## Ge1 Se2 Sn1 (R3m, no. 160), (112̄0) surface plane, 8.2 Å thick film
optB88-vdW results
conduction band minimum below the vacuum level: 4.19 eV

## InGaAlP3 (Cm), (010) surface, 4.0 Å film
PBE0@PBE results
conduction band minimum below the vacuum level: 2.99 eV

## Bi1 Sb1 Se1 Te2 (R3m, no. 160), two-dimensional (2D) nanosheet, 3L
PBE+D3(BJ) results
remark: doubtful
conduction band minimum below the vacuum level: 4.47 eV

## ZrHfO₄ (zirconium hafnium oxide) (I4̄m2, no. 119), (1 0 0) surface plane, 6.0 Å thick film
revPBE results
conduction band minimum below the vacuum level: 2.62 eV

## Mo1 S1 Se1 Te2 W1, two-dimensional (2D) nanosheet
PBEsol results
remark: doubtful
conduction band minimum below the vacuum level: 4.46 eV

## Pd1 Pt1 S2 Se1 Te1, two-dimensional (2D) nanosheet
HSE06@PBE results
remark: doubtful
conduction band minimum below the vacuum level: 3.67 eV

## diamond cubic elemental silicon, (1 1 1) surface plane, 9.4 Å thick hydrogen-passivated film
HSEsol results
conduction band minimum below the vacuum level: 3.55 eV

## HgSO₄ (mercury(II) sulfate), Hg-site Au in a sheet, site fraction 1/4
PBE results
conduction band minimum below the vacuum level: 6.57 eV

## CdZn₄S₅ (cadmium zinc sulfide) (R3m, no. 160), (112̄0) surface plane, 3.8 Å thick film
PBEsol results
conduction band minimum below the vacuum level: 3.42 eV

## CdZnO2 (R3m), (11-20) surface, 5.0 Å film
PBEsol results
conduction band minimum below the vacuum level: 4.65 eV

## GaAlS₃ (gallium aluminum sulfide) (Cc, no. 9), (0 1 0) surface plane, 9.6 Å thick film
PW91 results
conduction band minimum below the vacuum level: 4.19 eV

## t-hafnium dioxide, (1 0 0) surface plane, 7.1 Å thick film
r2SCAN results
conduction band minimum below the vacuum level: 1.81 eV
experiment: HfO2 (phase not stated): electron affinity 2.7 eV

## rutile-type silicon(IV) oxide, (1 0 0) surface plane, 8.4 Å thick film
PBEsol results
conduction band minimum below the vacuum level: 3.95 eV
experiment: SiO2 (phase not stated): electron affinity 0.9 eV

## TlBiSeTe (R3m), (11-20) surface, 4.4 Å film
optB88-vdW results
conduction band minimum below the vacuum level: 3.71 eV

## In3GaSe3S, sheet
PBE results
remark: doubtful
conduction band minimum below the vacuum level: 4.39 eV

## Bi1 S3 Sb3 Te3, two-dimensional (2D) nanosheet
LDA results
remark: doubtful
conduction band minimum below the vacuum level: 4.99 eV